{"formula": "cubic indium phosphide", "sg": "F4̄3m", "case": "copper interstitial (Cuᵢ), Δμi = 0 for all elements, relative to the elemental phases", "xc": "rev-vdW-DF2 with HSE06 band edges", "remark": "a lower state may be missing; not checked against measurements", "formation energy for EF in the middle of the band gap [eV]": 1.06, "ground-state defect charge for EF − EV = Eg/2 [e]": 1}
{"formula": "sapphire (alumina)", "case": "nickel interstitial (Niᵢ), Δμi = 0 for all elements, relative to the elemental phases", "xc": "r²SCAN with HSE06 band edges", "remark": "a lower state may be missing; not checked against measurements", "formation energy for EF in the middle of the band gap [eV]": 5.25, "ground-state defect charge for EF − EV = Eg/2 [e]": 2}
{"formula": "wurtzite zinc oxide", "case": "silver interstitial (Agᵢ), Δμi = 0 for all elements, relative to the elemental phases", "xc": "rev-vdW-DF2 with HSE06 band edges", "remark": "a lower state may be missing; not checked against measurements", "formation energy for EF in the middle of the band gap [eV]": 3.18, "ground-state defect charge for EF − EV = Eg/2 [e]": 1}
{"formula": "h-BN", "sg": "P63/mmc", "case": "Si on B's site, with the pure elements as reservoirs", "xc": "rev-vdW-DF2 with HSE06 band edges", "remark": "not converged with the cell's size; not checked against measurements", "formation energy for EF in the middle of the band gap [eV]": 3.08, "ground-state defect charge for EF − EV = Eg/2 [e]": 1}
{"formula": "zinc-blende InSb", "sg": "F-43m", "case": "H on Sb's site, with the pure elements as reservoirs", "xc": "rev-vdW-DF2 with HSE06 band edges", "remark": "an unsure finite-size correction; not checked against measurements", "formation energy for EF in the middle of the band gap [eV]": 1.95, "ground-state defect charge for EF − EV = Eg/2 [e]": 0.00}
{"formula": "Al₇BN₈", "sg": "Cm", "case": "magnesium replacing aluminum (Mg_Al), ordered alloy, Wyckoff position 4b coordinated by 4 N atoms at 1.90 Å on average, using elemental reservoirs", "xc": "r²SCAN with HSE06 band edges", "remark": "a lower state may be missing; not checked against measurements", "formation energy for EF in the middle of the band gap [eV]": 1.82, "ground-state defect charge for EF − EV = Eg/2 [e]": -1}
{"formula": "2H-molybdenum diselenide", "sg": "P6₃/mmc", "case": "germanium replacing molybdenum (Ge_Mo), Δμi = 0 for all elements, relative to the elemental phases", "xc": "HSE06", "remark": "a hybrid suits this metal reservoir poorly; not checked against measurements", "formation energy for EF in the middle of the band gap [eV]": 4.30, "ground-state defect charge for EF − EV = Eg/2 [e]": -1, "defect formation energy of the 0 charge state for EF at the valence band edge [eV]": 4.56, "defect formation energy of the -1 charge state for EF at the valence band edge [eV]": 5.01, "defect formation energy of the -2 charge state for EF at the valence band edge [eV]": 5.97}
{"formula": "ferroelectric LiTaO3", "sg": "R3c", "case": "As on Li's site, with the pure elements as reservoirs", "xc": "rev-vdW-DF2 with HSE06 band edges", "remark": "not checked against measurements", "formation energy for EF in the middle of the band gap [eV]": 3.03, "ground-state defect charge for EF − EV = Eg/2 [e]": 2}
{"formula": "zirconia", "sg": "Pca2₁", "case": "chlorine interstitial (Clᵢ), Δμi = 0 for all elements, relative to the elemental phases", "xc": "HSE06", "remark": "a lower state may be missing; the guest may have taken a host atom's site; not checked against measurements", "formation energy for EF in the middle of the band gap [eV]": 3.90, "ground-state defect charge for EF − EV = Eg/2 [e]": -1, "defect formation energy of the +1 charge state for EF at the valence band edge [eV]": 2.22, "defect formation energy of the -1 charge state for EF at the valence band edge [eV]": 6.66, "defect formation energy of the -2 charge state for EF at the valence band edge [eV]": 11.59}
{"formula": "GaAl7N8", "sg": "Cm", "case": "C on Al's site, an ordered alloy, on the 4b site with 4 N neighbours at a mean 1.89 Å, with the pure elements as reservoirs", "xc": "rev-vdW-DF2 with HSE06 band edges", "remark": "not checked against measurements", "formation energy for EF in the middle of the band gap [eV]": 6.22, "ground-state defect charge for EF − EV = Eg/2 [e]": 1}
{"formula": "BiSbTe₃", "sg": "P2/m", "case": "tantalum replacing bismuth (Ta_Bi), ordered compound, μi set to the pure elements", "xc": "HSE06", "remark": "an unsure finite-size correction; a hybrid suits this metal reservoir poorly; not checked against measurements", "formation energy for EF in the middle of the band gap [eV]": 0.29, "ground-state defect charge for EF − EV = Eg/2 [e]": 2, "defect formation energy of the +2 charge state for EF at the valence band edge [eV]": -0.32, "defect formation energy of the +1 charge state for EF at the valence band edge [eV]": 0.07, "defect formation energy of the 0 charge state for EF at the valence band edge [eV]": 0.56}
{"formula": "baddeleyite-type hafnium oxide", "case": "sodium interstitial (Naᵢ), Δμi = 0 for all elements, relative to the elemental phases", "xc": "r²SCAN with HSE06 band edges", "remark": "a lower state may be missing; not checked against measurements", "formation energy for EF in the middle of the band gap [eV]": 1.14, "ground-state defect charge for EF − EV = Eg/2 [e]": 1}
{"formula": "wurtzite cadmium sulfide", "case": "nitrogen replacing sulfur (N_S), Δμi = 0 for all elements, relative to the elemental phases", "xc": "rev-vdW-DF2 with HSE06 band edges", "remark": "not checked against measurements", "formation energy for EF in the middle of the band gap [eV]": 3.31, "ground-state defect charge for EF − EV = Eg/2 [e]": -1}
{"formula": "zinc blende aluminum arsenide", "sg": "F4̄3m", "case": "cobalt interstitial (Coᵢ), Δμi = 0 for all elements, relative to the elemental phases", "xc": "HSE06", "remark": "a lower state may be missing; a hybrid suits this metal reservoir poorly; not checked against measurements", "formation energy for EF in the middle of the band gap [eV]": 0.78, "ground-state defect charge for EF − EV = Eg/2 [e]": 1, "defect formation energy of the +1 charge state for EF at the valence band edge [eV]": -0.27, "defect formation energy of the 0 charge state for EF at the valence band edge [eV]": 1.78}
{"formula": "ceria (CeO2)", "sg": "Fm-3m", "case": "interstitial Zn, with the pure elements as reservoirs", "xc": "HSE06", "remark": "a lower state may be missing; not checked against measurements", "formation energy for EF in the middle of the band gap [eV]": 0.12, "ground-state defect charge for EF − EV = Eg/2 [e]": 2, "defect formation energy of the +2 charge state for EF at the valence band edge [eV]": -3.51, "defect formation energy of the +1 charge state for EF at the valence band edge [eV]": -0.44}
{"formula": "2H-WSe2", "sg": "P63/mmc", "case": "Sb on W's site, with the pure elements as reservoirs", "xc": "rev-vdW-DF2 with HSE06 band edges", "remark": "not checked against measurements", "formation energy for EF in the middle of the band gap [eV]": 4.18, "ground-state defect charge for EF − EV = Eg/2 [e]": -1}
{"formula": "tetragonal barium titanate", "case": "zinc replacing barium (Zn_Ba), Δμi = 0 for all elements, relative to the elemental phases", "xc": "HSE06", "remark": "the perfect host is probably unstable at 0 K; not checked against measurements", "formation energy for EF in the middle of the band gap [eV]": 4.69, "ground-state defect charge for EF − EV = Eg/2 [e]": 0.00, "defect formation energy of the +4 charge state for EF at the valence band edge [eV]": 2.72, "defect formation energy of the +3 charge state for EF at the valence band edge [eV]": 2.92, "defect formation energy of the +2 charge state for EF at the valence band edge [eV]": 3.50, "defect formation energy of the 0 charge state for EF at the valence band edge [eV]": 4.69}
{"formula": "hexagonal molybdenum ditelluride", "case": "niobium replacing molybdenum (Nb_Mo), Δμi = 0 for all elements, relative to the elemental phases", "xc": "HSE06", "remark": "a hybrid suits this metal reservoir poorly; not checked against measurements", "formation energy for EF in the middle of the band gap [eV]": -1.05, "ground-state defect charge for EF − EV = Eg/2 [e]": -1, "defect formation energy of the 0 charge state for EF at the valence band edge [eV]": -0.63, "defect formation energy of the -1 charge state for EF at the valence band edge [eV]": -0.44}
{"formula": "molybdenite (molybdenum disulfide)", "sg": "P6₃/mmc", "case": "tellurium replacing sulfur (Te_S), Δμi = 0 for all elements, relative to the elemental phases", "xc": "rev-vdW-DF2 with HSE06 band edges", "remark": "not converged with the cell's size; not checked against measurements", "formation energy for EF in the middle of the band gap [eV]": 1.19, "ground-state defect charge for EF − EV = Eg/2 [e]": 0.00}
{"formula": "tantalum(V) nitride", "sg": "Cmcm", "case": "niobium replacing tantalum (Nb_Ta), Wyckoff position 8f, coordinated by 6 N at 2.09 Å on average, all Δμ = 0", "xc": "HSE06", "remark": "a lower state may be missing; a hybrid suits this metal reservoir poorly; not checked against measurements", "formation energy for EF in the middle of the band gap [eV]": 0.52, "ground-state defect charge for EF − EV = Eg/2 [e]": 0.00, "defect formation energy of the 0 charge state for EF at the valence band edge [eV]": 0.52}
{"formula": "GeSi₃", "sg": "P4̄m2", "case": "ruthenium interstitial (Ruᵢ), ordered compound, μi set to the pure elements", "xc": "rev-vdW-DF2 with HSE06 band edges", "remark": "a lower state may be missing; not checked against measurements", "formation energy for EF in the middle of the band gap [eV]": 1.99, "ground-state defect charge for EF − EV = Eg/2 [e]": 0.00}
{"formula": "HZO", "sg": "Cmmm", "case": "germanium replacing zirconium (Ge_Zr), Δμi = 0 for all elements, relative to the elemental phases", "xc": "rev-vdW-DF2 with HSE06 band edges", "remark": "not checked against measurements", "formation energy for EF in the middle of the band gap [eV]": 6.05, "ground-state defect charge for EF − EV = Eg/2 [e]": 0.00}
{"formula": "β-Ga2O3", "sg": "C2/m", "case": "interstitial Na, with the pure elements as reservoirs", "xc": "HSE06", "remark": "a lower state may be missing; not checked against measurements", "formation energy for EF in the middle of the band gap [eV]": 0.45, "ground-state defect charge for EF − EV = Eg/2 [e]": 1, "defect formation energy of the +1 charge state for EF at the valence band edge [eV]": -1.67}
{"formula": "alpha-tin monoxide", "sg": "P4/nmm", "case": "carbon replacing tin (C_Sn), Δμi = 0 for all elements, relative to the elemental phases", "xc": "rev-vdW-DF2 with HSE06 band edges", "remark": "an unsure finite-size correction; not checked against measurements", "formation energy for EF in the middle of the band gap [eV]": 3.99, "ground-state defect charge for EF − EV = Eg/2 [e]": 0.00}
{"formula": "YAl₃N₄", "sg": "Cm", "case": "tin replacing yttrium (Sn_Y), ordered compound, μi set to the pure elements", "xc": "rev-vdW-DF2 with HSE06 band edges", "remark": "not checked against measurements", "formation energy for EF in the middle of the band gap [eV]": 2.11, "ground-state defect charge for EF − EV = Eg/2 [e]": 1}
{"formula": "β-silicon nitride", "case": "tantalum replacing silicon (Ta_Si), Δμi = 0 for all elements, relative to the elemental phases", "xc": "r²SCAN with HSE06 band edges", "remark": "not checked against measurements", "formation energy for EF in the middle of the band gap [eV]": 2.51, "ground-state defect charge for EF − EV = Eg/2 [e]": 1}
{"formula": "alpha-AlF3", "sg": "R-3c", "case": "interstitial Ta, with the pure elements as reservoirs", "xc": "r²SCAN with HSE06 band edges", "remark": "a lower state may be missing; an unsure finite-size correction; not checked against measurements", "formation energy for EF in the middle of the band gap [eV]": 5.78, "ground-state defect charge for EF − EV = Eg/2 [e]": 2}
{"formula": "c-silicon", "case": "sodium interstitial (Naᵢ), Δμi = 0 for all elements, relative to the elemental phases", "xc": "HSE06", "remark": "a lower state may be missing; not checked against measurements", "formation energy for EF in the middle of the band gap [eV]": 1.67, "ground-state defect charge for EF − EV = Eg/2 [e]": 1, "defect formation energy of the +1 charge state for EF at the valence band edge [eV]": 1.09}
{"formula": "antimonselite (antimony selenide)", "case": "arsenic replacing antimony (As_Sb), Wyckoff position 4c, 5-fold coordinated by Se, mean distance 2.84 Å, elemental reservoirs", "xc": "rev-vdW-DF2 with HSE06 band edges", "remark": "not checked against measurements", "formation energy for EF in the middle of the band gap [eV]": 0.39, "ground-state defect charge for EF − EV = Eg/2 [e]": 0.00}
{"formula": "ZnInGaO4", "sg": "R3m", "case": "Pb on Ga's site, with the pure elements as reservoirs", "xc": "r²SCAN with HSE06 band edges", "remark": "not checked against measurements", "formation energy for EF in the middle of the band gap [eV]": 3.25, "ground-state defect charge for EF − EV = Eg/2 [e]": 1}
{"formula": "bixbyite indium oxide", "sg": "Ia3̄", "case": "silver interstitial (Agᵢ), Δμi = 0 for all elements, relative to the elemental phases", "xc": "rev-vdW-DF2 with HSE06 band edges", "remark": "a lower state may be missing; not checked against measurements", "formation energy for EF in the middle of the band gap [eV]": 2.26, "ground-state defect charge for EF − EV = Eg/2 [e]": 1}
{"formula": "cubic scandium oxide", "case": "zinc interstitial (Znᵢ), Δμi = 0 for all elements, relative to the elemental phases", "xc": "r²SCAN with HSE06 band edges", "remark": "a lower state may be missing; not checked against measurements", "formation energy for EF in the middle of the band gap [eV]": 2.33, "ground-state defect charge for EF − EV = Eg/2 [e]": 2}